- CrLa2O6 (#121), lattice parameters set to La2MoO6 values: PBE (remark: doubtful) mean nearest-neighbor separation 2.019 Å, mean distance between the chromium site and the 4 closest atoms 1.663 Å